1. monoclinic BiMnSe2I in #12: r2SCAN+rVV10 average Bader volume of Bi 25.0 Å³, average Bader volume of Mn 12.9 Å³, average Bader volume of Se 29.7 Å³, average Bader volume of I 39.5 Å³
2. cubic Pb2GdAl3O8 in #224: r2SCAN meta-GGA average Bader volume of Pb 25.2 Å³, average Bader volume of Gd 14.8 Å³, average Bader volume of Al 3.5 Å³, average Bader volume of O 17.2 Å³
3. α-ZnP2O6 in C2/c: r2SCAN meta-GGA average Bader volume of Zn 8.8 Å³, average Bader volume of P 2.8 Å³, average Bader volume of O 14.5 Å³
4. orthorhombic YMgCu2 in #38: r2SCAN meta-GGA average Bader volume of Y 17.0 Å³, average Bader volume of Mg 8.1 Å³, average Bader volume of Cu 26.0 Å³
5. C5H8NO3PS in P21/c: r2SCAN+rVV10 average Bader volume of C 10.7 Å³, average Bader volume of H 4.2 Å³, average Bader volume of P 4.5 Å³, average Bader volume of O 16.9 Å³, average Bader volume of N 12.8 Å³, average Bader volume of S 34.3 Å³
6. VW8 in I4/mmm: r2SCAN meta-GGA average Bader volume of V 10.2 Å³, average Bader volume of W 16.3 Å³
7. Ca3La2Mg4 in P-3m1: r2SCAN meta-GGA average Bader volume of Ca 18.9 Å³, average Bader volume of La 38.7 Å³, average Bader volume of Mg 40.3 Å³
8. orthorhombic Ni6Pt5Ga in #71: r2SCAN meta-GGA average Bader volume of Ni 10.2 Å³, average Bader volume of Pt 16.6 Å³, average Bader volume of Ga 10.9 Å³